- ordered AlSb0.5As0.5 (space group P-4m2), Er substitutional on Al (ErAl), an ordered alloy, in the growth that favours it most, with chemical potentials relative to the elements of -2.35 eV for Er and 0 eV for Al: r²SCAN+rVV10 with HSE06 band edges (remark: the guest's 4f shell is frozen; not checked against measurements) formation energy with Fermi level at valence band top (charge 0) 1.96 eV, formation energy with Fermi level in mid gap 1.96 eV
- cubic yttrium oxide, vacancy–Ge defect pair (VY–GeY), charge -1, spin 1/2, on the Y site with 6 O at a mean 2.28 Å and the Y site with 6 O at a mean 2.28 Å, about C1 symmetry, nucleus: Ge with 4 O at 1.76 to 1.81 Å, part of the defect, 2.85 Å from the atom with the most spin: HSE06 hybrid DFT (remark: this charge is never the stable one; the isotropic part lacks core polarization) principal ⁷³Ge hyperfine value (smallest in size) 1.64 MHz, principal ⁷³Ge hyperfine value (middle in size) 1.70 MHz, principal ⁷³Ge hyperfine value (largest in size) 1.88 MHz
- (2×1)-O/Mo(110) with 1/2 ML of O at 3-fold sites, reaction MoO2Cl2 → MoO2Cl* + Cl* (dissociative adsorption), 1.12 nm² cell: RPBE//r²SCAN+rVV10 (remark: not checked against measurements) reaction energy (from the separated reactants to the product, at the best site found) -0.48 eV
- NH3* → NH2* + H* on Ir(211) precovered with 1.8 CH2CHCH2/nm², 1.09 nm² cell: harmonic transition-state theory on r²SCAN+rVV10//rev-vdW-DF2 (remark: the same calculation in rev-vdW-DF2 missed its lab check on clean surfaces' barriers; any barrier to entering the layer is left out) log10 of the reaction probability per collision from the gas (300 °C, if the layer doesn't block it) -0.1
- Ga-Zn-O in the amorphous phase (Ga:Zn at. ratio 1:2), O atom (bonded to 2 Ga and 2 Zn; 2.79 Å from the defect) at an O vacancy holding one H (charge -1; as H on metal; the missing O was bonded to 2 Ga and 1 Zn; nearest metals Zn at 1.8 Å, Ga at 1.9 Å, Ga at 2.1 Å, Zn at 2.7 Å and Ga at 3.4 Å): LAK on r²SCAN geometries (remark: such values missed their lab check; a learned potential made the glass; metals trap two of the electrons, and in HSE06 such forms are almost never as stable as charge +1) quadrupole coupling C_Q of ¹⁷O 2.16 MHz
- clean cubic TaN(100) in a distorted geometry, surface Ta atom (bonded to 5 N and H, and to C of the adsorbate; 0.6 Å below the adsorbate-free surface's top heavy atom) beside intact adsorbed GaEt3, coverage 0.65 per nm²: RPBE ΔSCF on r²SCAN+rVV10 geometries (remark: its lab check passed, but had no case like this; the thin slab distorts; the surface is metastable, as it has a lower form; the slab is probably too thin, so it may be 0.4 eV off) core-level Ta 4f7/2 binding-energy shift (relative to the substrate's own line) -0.11 eV
- AlP (F-43m) with Mg on 1.56% of the Al sites (3.8×10²⁰ cm⁻³), periodic array of neutral dopants, at the undoped r2SCAN lattice, no spin-orbit coupling: r2SCAN meta-GGA (remark: not checked against measurements; one dopant per cell can't show mixed charge states) number of free holes per dopant 1
- hexagonal La2O3 (space group P-3m1), Ge on La's site, net spin 1 μB at charge 0 and 0 μB at charge -1, in a metastable form at charge 0: r²SCAN + one-dimensional multiphonon theory with HSE06 coupling (remark: one charge is never the lowest (negative U); the host also self-traps holes; from an extrapolated curve; other routes probably dominate; such values missed their lab check badly, and real capture can be far faster) direct multiphonon capture cross-section at 300 K (hole capture at charge -1) 8.3e-15 cm²
- gaseous SbCl2(OtBu), name: (tert-butoxo)dichloroantimony: binary-encounter-Bethe (BEB) theory on Hartree-Fock orbitals with an ωB97M-V threshold (remark: not checked against measurements) total electron-impact ionization cross section at 12 eV 0.588 Å², total electron-impact ionization cross section at 15 eV 2.56 Å², total electron-impact ionization cross section at 20 eV 7.54 Å², total electron-impact ionization cross section at 30 eV 14.7 Å², total electron-impact ionization cross section at 50 eV 20.7 Å², total electron-impact ionization cross section at 70 eV 21.9 Å²
- OH-terminated α-cristobalite SiO2(101) with 4.9 single Si-OH groups per nm², band of the O-H stretch of weakly hydrogen-bonded OH bonded to Si (the lower in wavenumber of 2 such; one mode per cell) at the reacting site before the step O-H* + Hf(NEt2)4 → O-Hf(NEt2)3* + HNEt2, 1.6 nm² cell: DFT (PBEsol) (remark: such values missed their lab check in r2SCAN+rVV10) harmonic wavenumber 3493 cm-1
- bare TiN(100), ordered monolayer of the phosphonic acid C6H2F5O3P (R-PO(OH)2 → RPO3H* + ½ H2, R = pentafluorophenyl), 2.8 molecules per nm², 1 per cell: rev-vdW-DF2 (remark: this kind of calculation missed its lab check; such changes were mostly too negative) change in work function on coating 0.96 eV
- bare Al(111) slab, F atom (in F3S, which has no bond to the surface; bonded to S; F-S 1.68 Å) of reacted SF6 (split into F3S (with no bond to the surface) and 3 × F (on Al)), coverage 0.91 per nm²: r²SCAN ΔSCF on r²SCAN+rVV10 geometries (remark: not checked against measurements; other products may be lower) initial-state part of the F 1s shift (relative to F bonded to S in gaseous SF6, after adding the adsorbate-free surface's work function) -2.36 eV
- intergranular sulfur diffusion along the Σ3(112)[1-10] symmetrical tilt boundary in fcc rhodium: RPBE (remark: the same calculation in r2SCAN missed its lab check) segregation energy from its most stable site in bulk Rh (negative if bound) -1.16 eV
- clean (110) facet of NiAl, ordered monolayer of the thiol C10H5F17S (R-SH → RS* + ½ H2, R = 1H,1H,2H,2H-perfluorodecyl): rev-vdW-DF2 (remark: not checked against measurements; a small difference, which magnifies errors) reaction energy per added molecule (on going from 2.47 to 2.89 per nm², negative if favourable) -1.6 eV, reaction energy per added molecule (on going from 2.89 to 3.46 per nm², negative if favourable) -1.9 eV
- gaseous InBr3(C2H4), name: tribromo(ethylene)indium: binary-encounter-Bethe (BEB) theory on Hartree-Fock orbitals with an ωB97M-V threshold (remark: not checked against measurements) total electron-impact ionization cross section at 12 eV 0.864 Å², total electron-impact ionization cross section at 15 eV 3.96 Å²
- rearranged form of amorphous Si3N4 with F and NH, one impact of a neutral 50 eV Ar atom, incident at 30° from the normal, on a line that passes 1.59 Å from H 1.0 Å below the top and 1.66 Å from N 1.8 Å below the top, slab at 0 K, depths below the host's highest atom, negative above it: r²SCAN molecular dynamics (remark: one trajectory, not a mean; a learned potential made the glass) distance from the projectile to its nearest atom (at 0.8 fs) 2.98 Å, distance from the projectile to its nearest atom (at 5 fs) 2.46 Å, distance from the projectile to its nearest atom (at 9.2 fs) 2.02 Å, distance from the projectile to its nearest atom (at 13.4 fs) 1.80 Å, distance from the projectile to its nearest atom (at 17.8 fs) 1.98 Å, distance from the projectile to its nearest atom (at 22.4 fs) 2.02 Å